First-principles data

compound, symmetry, method, largest normal-mode wavenumber at the simulation cell's Brillouin-zone center [cm-1], harmonic mean of the directional hole effective masses [m0]
Fr2Li3Br5, C2/m, PBEsol, 340.8, 1.135